DFT results

rhombohedral Rb₂GeTe₃O₁₂ in R-3m | r2SCAN | abs(C_Q) for Ge: 4.15 MHz | highest nuclear quadrupole resonance frequency of germanium: 0.691 MHz | V_zz(Te): -16.4 ×10²¹ V/m² | quadrupole asymmetry parameter for tellurium: 0.19
orthorhombic Sr₂PdZn₅ in Cmcm | r2SCAN | reflectance at a wavelength of 450 nm: 66 % | reflectance at a wavelength of 550 nm: 69 % | reflectance at a wavelength of 633 nm: 70 % | reflectance at a wavelength of 650 nm: 70 %
monoclinic BaSr₂Ag₂ in P2₁/m | r2SCAN | volume per atom: 38.7 Å³ per atom
monoclinic Ba₃Zn₂Bi₂Sb₂ in C2/m | r²SCAN+rVV10 | volume per atom: 34.0 Å³ per atom
Tl2Sn3Te4 in C2/m | r²SCAN+rVV10 | imaginary part of the interband dielectric function at 3 eV: 19 | imaginary part of the interband dielectric function at 5 eV: 3.8
lead vanadate fluorapatite (Pb₅V₃O₁₂F) | r2SCAN | O 2p orbital occupancy per atom: 4.8 | centre of gravity of the occupied O 2p states with respect to the top of the valence band: -2.42 eV | F 2p orbital occupancy per atom: 5.6 | centre of gravity of the occupied F 2p states with respect to the top of the valence band: -2.90 eV
orthorhombic UCrC₂ in Pnma | r2SCAN | calculated density: 11.1 g/cc
Ta3C in R-3m | r2SCAN | density of states at the Fermi energy: 0.44 per eV per atom
orthorhombic La₂Rh₂Ag in Immm | r2SCAN | reflectance at a wavelength of 450 nm: 48 % | reflectance at a wavelength of 550 nm: 48 % | reflectance at a wavelength of 633 nm: 51 % | reflectance at a wavelength of 650 nm: 51 %
tetragonal KNa₂ThF₈ in I-4m2 | HSE06 | computed E_g (one spin channel): 9.39 eV
monoclinic Cu₅Au₄Zn in C2/m | r2SCAN | mean ε2 over 800–2500 nm (interband only, no Drude term): 17
monoclinic Y₂CuAl₂ in C2/m | r2SCAN | shear modulus μ: 43.4 GPa | Young modulus: 109 GPa | Poisson's ratio (μ): 0.26 | calculated density: 4.52 g/cc | bulk modulus under hydrostatic loading: 74.7 GPa | universal elastic anisotropy index: 0.17
cubic Pt₃Ga₇ in Im-3m | r2SCAN | shear modulus μ: 55.4 GPa | Young modulus: 145 GPa | Poisson's ratio (μ): 0.31 | calculated density: 10.5 g/cc | bulk modulus under hydrostatic loading: 129 GPa | universal elastic anisotropy index: 0.12
hexagonal La₃SnN in P6₃/mmc | r²SCAN+rVV10 | partial DOS of La 5d states at E_F per eV and La atom: 0.84 | partial DOS of La 4f states at E_F per eV and La atom: 0.078 | partial DOS of Sn 5s states at E_F per eV and Sn atom: 0.011 | partial DOS of Sn 5p states at E_F per eV and Sn atom: 0.13 | partial DOS of N 2p states at E_F per eV and N atom: 0.068
LiTaO3 in Cmcm | r²SCAN shifted to the HSE06 gap | direct optical absorption onset E_onset at 1 μm⁻¹: 4.63 eV | computed absorption onset relative to the band gap: 0.47 eV | direct optical absorption onset E_onset at 10 μm⁻¹: 4.87 eV | 589 nm absorption coefficient due to k-conserving transitions: 0.00 per μm | maximum theoretical PV efficiency for a 0.5-micrometer-thick absorber (direct absorption only): 0.0 %
C3H5BrN2O in P21/c | r²SCAN+rVV10 | formation enthalpy: -0.19 eV atom⁻¹
NbCo3Ga2 in P4/mmm | r2SCAN | mean ε2 over 800–2500 nm (interband only, no Drude term): 34
monoclinic KSbCl₄ in C2/c | r²SCAN+rVV10 | V_zz(K): 0.99 ×10²¹ V/m² | quadrupole asymmetry parameter for potassium: 0.99 | abs(C_Q) for K: 1.44 MHz | highest nuclear quadrupole resonance frequency of potassium: 0.829 MHz | V_zz(Sb): -18.5 ×10²¹ V/m² | quadrupole asymmetry parameter for antimony: 0.21
cubic TiMoCrMn in F-43m | r2SCAN | site-projected magnetic moment of Ti: -0.39 Bohr magnetons | site-projected magnetic moment of Mo: -0.46 Bohr magnetons | site-projected magnetic moment of Cr: 0.93 Bohr magnetons | site-projected magnetic moment of Mn: 0.93 Bohr magnetons
orthorhombic CaReO₄ in Pbcn | r2SCAN | magnitude of the spin contribution to the rhenium magnetic moment in the presence of SOC: 0.38 Bohr magnetons | total spin moment (SOC included): 0.97 μB per formula unit
orthorhombic CoPt₃O₆ in Cmmm | r²SCAN+U | density of states effective mass for electrons: 3.8 mₑ | N_c at 300 K: 1.9e+20 cm^-3 | ΔE to next CB (same spin): 0.05 eV | m_h*: 0.82 mₑ | m*_DOS,h: 5.5 mₑ | VB effective density of states at 300 K: 3.2e+20 cm^-3
monoclinic BaCu₂Sb₂ in C2/m | r2SCAN | imaginary part of the interband dielectric function at 3 eV: 13 | imaginary part of the interband dielectric function at 5 eV: 7.7
trigonal RbV(SO₄)₂ in P-3 | HSE06 | computed band gap: 3.27 eV
Sr4LaMn5O15 in C2/m | r²SCAN+U | energy separation to the next valence band of the same spin: 0.57 eV